DFT results

According to PET-OMAD-S (machine-learned potential), Cu₃In₂GaO₆ (No. 12) has an incompressibility of 141 GPa.